Calculated properties

Q: What does r2SCAN on HSE06 geometries give for the F-vacancy pair (F_O–V_O) in cubic yttrium oxide (space group Ia-3, no. 206) (charge 0, spin 1/2, about C1 symmetry, nucleus: F with 4 Y at 2.33 to 2.58 Å, part of the defect, 2.58 Å from the atom with the most spin) (remark: in a test radical the isotropic part was over 25% off the all-electron value)?
A: The isotropic ¹⁹F hyperfine coupling a is 101 MHz and the axial ¹⁹F hyperfine coupling b (A∥ = a + 2b) is 12.4 MHz.

Q: What does ωB97M-V//r2SCAN+rVV10 with a CCSD(T) cluster correction give for the reaction O-H* + SbBr3 → O-SbBr2* + HBr (first ligand exchange) on α-cristobalite SiO2(101) with 4.9 single Si-OH groups per nm² (periodic surface cell, 1.63 nm²) (remark: not checked against measurements)?
A: The adsorption energy before reaction (negative if bound) is -0.72 eV, the reaction energy (from the separated reactants to the separated products) is 0.25 eV, the reaction energy (from the separated reactants to the adsorbed products, before desorption) is -0.23 eV and the desorption energy of the gaseous product is 0.48 eV.

Task: estimate the HSE06 ΔSCF on r2SCAN geometries result for antisite Al on the N sublattice (Al_N) in aluminum nitride (charge +4, atom: Al with 4 N at 2.05 to 2.14 Å and 5 Al at 2.45 to 2.49 Å, part of the defect) (remark: such values missed their lab check, which had only other elements; metastable, as the same atoms form a lower defect).
Answer: core-level Al 2p binding-energy shift (relative to the perfect crystal) 3.28 eV

Task: estimate the GGA-PBEsol result for GaN (wurtzite), In content 16.7% of cation sites ((0001) film, in-plane biaxial strain +1%, a single quasi-random Ga40In8N48 configuration, best (lowest) unconstrained path found for reversing P in 48 f.u.) (remark: not checked against measurements).
Answer: switching barrier 105.9 meV per formula unit

Q: What does harmonic transition-state theory on rev-vdW-DF2 give for the reaction HCOOH* → COOH* + H* on Ru(10-15) precovered with 0.6 cymene per nm² (1.69 nm² cell, cymene: p-cymene) (remark: this method missed its lab check on clean surfaces' barriers; an adsorbed state may be short-lived; the search may have missed a lower arrangement of the layer)?
A: The log10 of the forward rate constant in s⁻¹ (200 °C) is 9.9, the log10 of the forward rate constant in s⁻¹ (300 °C) is 10.5 and the log10 of the forward rate constant in s⁻¹ (400 °C) is 11.0.

Q: What does r2SCAN-D4/SMD//B3LYP-D4 with no outer waters and a literature proton hydration energy give for [GeCl(H2O)2]⁺ + H2O ⇌ [GeCl(OH)(H2O)2] + H⁺ (aq) (remark: the same calculation in ωB97M-V/SMD missed its lab check; the method's mean absolute error on like measurements is 4.0 log units)?
A: The pKa at 25 °C is -3.5.

Task: estimate the transition-state theory on rev-vdW-DF2//r2SCAN+rVV10 result for the reaction H2(g) + CH3* → H* + CH4(g) (exchange with a surface group; the molecule's H atom bonds to the surface group's C atom, and the rest of the molecule stays on the surface) at a surface In atom at the trench's edge on otherwise clean (001) surface of InAs in the β2(2×4) structure (adjacent As-H group, surface supercell of 2.96 nm²) (remark: not checked against measurements).
Answer: log10 of the rate of crossing the barrier in s⁻¹ (from the gas at 1 Torr, per free site, 400 °C) -6.9, log10 of the rate of crossing the barrier in s⁻¹ (from the gas at 1 Torr, per free site, 550 °C) -5.1 and log10 of the rate of crossing the barrier in s⁻¹ (from the gas at 1 Torr, per free site, 700 °C) -3.9

Q: What does transition-state theory on RPBE with r2SCAN+rVV10's prefactor give for a single Co adatom on Mo(110) with Sb in a quarter of its top layer (remark: not checked against measurements; the adatom is metastable, as it's lower once it enters or rearranges the surface; functionals disagree on its spin; the added element's arrangement is assumed)?
A: The rate per path of hopping in the easiest direction (25 °C) is 0.0033 s⁻¹, the rate per path of hopping in the easiest direction (100 °C) is 3.2 s⁻¹, the rate per path of hopping in the easiest direction (250 °C) is 7900 s⁻¹ and the rate per path of hopping in the easiest direction (400 °C) is 600000 s⁻¹.

Task: estimate the HSE result for the Mg-vacancy pair (Mg_Zr–V_O) in monoclinic zirconia (charge -1, spin 1/2, on the O site with 3 Zr at a mean 2.09 Å, about C1 symmetry, nucleus: Zr with 6 O at 2.04 to 2.26 Å, with the most spin) (remark: hardly checked against measurements for such a metal; much of the isotropic part may be the PAW potential's error; the isotropic part is numerically unsure by about 3 MHz; the orbital term is left out, and may be large; the isotropic part lacks core polarization).
Answer: isotropic ⁹¹Zr hyperfine coupling a -96.5 MHz

Q: What does LAK on r2SCAN geometries give for a Zn atom (bonded to 3 O; to 4 O without the defect; 1.81 Å from the defect) at an O vacancy with one H 2.9 Å away (charge -1; as H on metal; the missing O was bonded to 1 Ga and 2 Zn; the metals nearest to the vacant site are Ga at 1.5 Å, Zn at 1.7 Å, Zn at 1.8 Å, Zn at 2.7 Å and Ga at 3.3 Å) in amorphous mixed oxide of indium, gallium and zinc in the atomic proportions 1:3:6 (remark: such values missed their lab check; a learned potential made the glass; metals trap two of the electrons, and in HSE06 such forms are almost never as stable as charge +1)?
A: The quadrupole coupling C_Q of ⁶⁷Zn is -33.9 MHz.

Q: What does LAK on r2SCAN geometries give for an O atom (bonded to 1 Ga and 2 Zn; 3.90 Å from the defect) at interstitial H (charge -1; as H on metal; nearest metals Ga at 1.6 Å, Zn at 1.8 Å, Ga at 3.0 Å, Ga at 3.1 Å and Ga at 3.2 Å) in non-crystalline Ga-Zn oxide of metal composition Ga:Zn = 2:1 (remark: such values missed their lab check; a learned potential made the glass; usually not the lowest form at this charge; includes a lasting rearrangement of the glass)?
A: The quadrupole coupling C_Q of ¹⁷O is 3.47 MHz.

Q: What does r2SCAN+rVV10 give for one Ar atom in silicon-rich hydrogenated amorphous silicon nitride (SiN:H) with 13% H (modelled as Si52N56H16) (at one cell's bottleneck, in a ring of 6 Si and 4 N atoms, centred 1.06 Å from the nearest atom of the undisturbed glass, closest contact Ar to H 2.13 Å, at the transition state) (remark: the glass is a bond-switching model)?
A: The Bader charge of Ar is -0.10 e, the largest displacement of an atom of the glass is 1.08 Å and the strain energy of the glass is 1.82 eV.

Q: What does optB86b-vdW on r2SCAN geometries give for vacancy-mediated migration of K in trimolybdenum silicide (space group Pm-3n, no. 223) (on the Mo sublattice, in a pair with one Mo vacancy) (remark: the same calculation in r2SCAN missed its lab check)?
A: The activation energy of diffusion at a fixed vacancy concentration is 1.93 eV.

Q: What does LAK on r2SCAN geometries give for an O atom (bonded to 4 In at 2.15 to 2.26 Å) in amorphous In-Ga-Zn oxide (In:Ga:Zn = 5:1:3) (defect-free, quenched sample 6) (remark: such values missed their lab check; a learned potential made the glass)?
A: The quadrupole coupling C_Q of ¹⁷O is -1.46 MHz.

Q: What does r2SCAN+rVV10 give for a bilayer of MoSSe (Se-Mo-S from the bottom) on MoSSe (S-Mo-Se from the bottom) in AbA BcB stacking (under a vertical pressure of 2 GPa, sites lettered from the bottom, anions in capitals) (remark: not checked against measurements)?
A: The electron transfer from the lower layer to the upper is 1.86 ×10¹² cm⁻².

Q: What does HSE give for interstitial C near the interface of nitrided SiO2 on the polar faces of 4H-SiC (0.4 Å into the 4H-SiC from interface 1, the Si face, (0001), of 4H-SiC against nitrided SiO2, bonded to 4 Si at charge +2, bonded to 4 Si at charge -2) (remark: one site in one model; the defect moves or rebonds away from this site; this method missed its lab check)?
A: The isotropic C-13 hyperfine coupling of the atom with the most spin (charge state 0) is 45.5 MHz.

Task: estimate the r2SCAN+rVV10//rev-vdW-DF2 result for the elementary reaction Ti(CH3)Cl3* → Ti(CH3)Cl2* + Cl* on the Si-terminated (111) surface of C54-phase TiSi2 at a preadsorbed Ti coverage of 17.6 nm⁻² (cell cross-section 1.36 nm^2) (remark: the same calculation in rev-vdW-DF2 missed its lab check on clean surfaces' barriers; the program warned about an electronic state).
Answer: energy of the transition state relative to the gas-phase reactant -5.43 eV

Q: What does TASK on r2SCAN geometries give for BAs (space group F-43m) doped with C to 1.1×10²¹ cm⁻³ (3.12% substitution of As) (periodically repeated neutral dopants, lattice constants fixed at the undoped r2SCAN values, no SOC) (remark: the same calculation in HSE06 missed its lab check)?
A: The calculated change in the band gap on doping (between the host-like band edges) is -0.001 eV.

Task: estimate the DD-PBE0 on HSE06 geometries result for Y incorporated on the Hf sublattice (Y_Hf) in polar orthorhombic hafnium oxide (space group Pca21, no. 29) (charge 0, spin 1/2, about C1 symmetry, nucleus: Hf with 7 O at 2.02 to 2.22 Å, 2.2 Å from the atom with the most spin) (remark: a lower, rearranged state exists; the defect's images may have set the spin's place; the electron may be partly the host's own).
Answer: net spin on the atom (in its Voronoi cell) -0.018 electrons

Task: estimate the HSE06 + transition-state theory with a kT/h prefactor result for a Si dangling bond (backed by three Si, a model of the Pb1 centre) near the interface of Si(001)/SiO2 interface, model 2 (1.1 Å into the Si from interface 2, total charge 0, reaction: Si• + H2O → Si-OH + H) (remark: one path at one site in one model; the released atom ends up bonded, not free; not checked against measurements).
Answer: log10 of the zero-point-corrected forward rate per second (at 125 °C) 4.3, log10 of the zero-point-corrected forward rate per second (at 400 °C) 8.0, log10 of the zero-point-corrected reverse rate per second (at 125 °C) 4.7 and log10 of the zero-point-corrected reverse rate per second (at 400 °C) 8.3

Q: What does PW6B95-D3(BJ) on a saddle from the learned potential OrbMol-v2 give for the gas-phase ligand exchange Nb((CH3)3CN)(N(CH3)2)3 + Si2H6 → NbH((CH3)3CN)(N(CH3)2)2 + CH3N(CH3)SiH2SiH3 (remark: not checked against measurements; DFT didn't confirm this saddle)?
A: The transition-state electronic energy relative to the separated reactants (singlet path) is 0.3 kJ/mol.

Task: estimate the r²SCAN result for an In atom (bonded to 5 O; to 6 O without the defect; 2.48 Å from the defect) at an O vacancy holding one H (charge -1; as H on metal; the missing O was bonded to 2 In and 2 Zn; nearest metals Zn at 1.9 Å, In at 2.1 Å, Zn at 2.4 Å, In at 2.5 Å and Zn at 2.9 Å) in non-crystalline In-Zn oxide of metal composition In:Zn = 1:2 (remark: not checked against measurements; a learned potential made the glass; it may ionize in a larger cell; metals trap two of the electrons, and in HSE06 such forms are almost never as stable as charge +1; includes a lasting rearrangement of the glass; without the cell's charged background, about 0.2 eV higher per unit of positive charge; with the core hole its sign may differ).
Answer: initial-state In 1s binding-energy shift (relative to its element's mean in the defect-free film) 0.34 eV and initial-state In 1s binding-energy shift (relative to the same atom without the defect) 0.36 eV

Q: What does TASK give for interstitial O near the interface of amorphous Hf0.5Zr0.5O2 on amorphous SiO2 (1.2 Å into the amorphous Hf0.5Zr0.5O2 from interface 1, bonded to 3 Zr at charge +1, bonded to 3 Zr at charge -2) (remark: one site in one model; a metastable level in HSE06; the glass itself may hold the carrier; includes a wider rearrangement of the stack; the defect moves or rebonds away from this site; the same calculation in HSE06 missed its lab check)?
A: The transition level above valence band of amorphous Hf0.5Zr0.5O2 (-1/-2) is 0.65 eV.

Task: estimate the non-spin-polarized r2SCAN+rVV10//rev-vdW-DF2 in VASP result for the reaction Al(CH3CH(CH2)CH3)F2* → AlF2* + CH3CH(CH2)CH3* on D023-ZrAl3(110) (remark: the same calculation in rev-vdW-DF2 missed its lab check; these minima needn't be the lowest).
Answer: forward barrier from the local minimum just before the transition state 0.056 eV and reverse barrier from the local minimum just after the transition state 0.037 eV

Task: estimate the HSE06 on r2SCAN geometries result for a Zn atom (bonded to 4 O; to 5 O without the defect; 2.73 Å from the defect) at an O vacancy (charge +2; the missing O was bonded to 1 In, 1 Ga and 1 Zn; nearest metals In at 2.3 Å, Zn at 2.7 Å, Zn at 2.7 Å, Ga at 3.2 Å and Ga at 3.4 Å) in amorphous In-Ga-Zn oxide (In:Ga:Zn = 4:2:3) (remark: such values missed their lab check; a learned potential made the glass; includes a lasting rearrangement of the glass).
Answer: quadrupole coupling C_Q of ⁶⁷Zn 38.1 MHz

Q: What does r2SCAN+rVV10 give for a single Na adatom on 4H-SiC(0001), with one H on each top Si atom (remark: this method missed its lab check on barriers; may depend on the cell and k-mesh)?
A: The hopping diffusion barrier in the easiest direction is 0.039 eV.

Q: What does HISS give for a regular Si-Si bond with added 2 H near the interface of SiO2 on relaxed Si0.5Ge0.5(001) (within Si0.5Ge0.5, 0.7 Å from interface no. 2) (remark: one site in one model; not checked against measurements)?
A: The binding energy (positive if bound) relative to 2 free H atoms (charge 0 before and after) is 4.70 eV, the binding energy (positive if bound) relative to 2 free H atoms (Fermi level at the VBM of Si0.5Ge0.5) is 4.70 eV, the binding energy (positive if bound) relative to 2 free H atoms (Fermi level at mid-gap of Si0.5Ge0.5) is 4.70 eV and the binding energy (positive if bound) relative to 2 free H atoms (Fermi level at the CBM of Si0.5Ge0.5) is 4.70 eV.

Task: estimate the r²SCAN result for an O atom (bonded to 3 Ga; 2.74 Å from the defect) at an O vacancy (charge +2; the missing O was bonded to 3 Ga; nearest metals Ga at 1.6 Å, Ga at 2.5 Å, Ga at 2.7 Å, Ga at 3.2 Å and Ga at 3.3 Å) in non-crystalline Ga2O3 (remark: not checked against measurements; a learned potential made the glass; without the cell's charged background, about 0.2 eV higher per unit of positive charge; with the core hole its sign may differ).
Answer: initial-state O 1s binding-energy shift (relative to its element's mean in the defect-free film) 0.30 eV and initial-state O 1s binding-energy shift (relative to the same atom without the defect) 0.26 eV

Task: estimate the ωB97X-D3(BJ) result for the vapor-phase abstraction reaction of RhH(PF3)4 with chlorine atoms producing Rh(PF3)4 and HCl.
Answer: Rh-H distance (reacting bond in the first reactant) 1.59 Å, Rh-H Mayer bond order (reacting bond in the first reactant) 0.77 and Hirshfeld charge on the Rh in the first reactant -0.02 e

Task: estimate the B3LYP-D4/C-PCM result for the Si(SiH3)3-H + HO2⁻ reaction (aqueous Si-H oxidation, cluster model of Si) (4 additional explicit water molecules, 1 M etchant, stepwise oxidation) (remark: this method missed its lab check).
Answer: Gibbs energy rise at 25 °C (between the two points that set ωB97M-V's barrier) 91.0 kJ/mol

Q: What does RPBE give for Mg-doped Σ5 (310)[001] symmetric tilt grain boundary in fcc Ir (solute coverage 1.07 atoms/nm²) (remark: the same calculation in r2SCAN missed its lab check)?
A: The segregation energy from its most stable site in bulk Ir (negative if bound) (most stable site) is -0.67 eV.

Task: estimate the rev-vdW-DF2//r2SCAN+rVV10 result for the reaction Y* + 3 F* + Al(CH3)3(g) → YF2(CH3)(g) + AlF(CH3)2(g) at the added Y atom (originally bonded to 6 F) on YF3(010) plus one YF3 unit (1.66 nm^2 surface supercell) (remark: r2SCAN+rVV10 missed its lab check on which materials etch).
Answer: overall reaction energy per atom removed 3.57 eV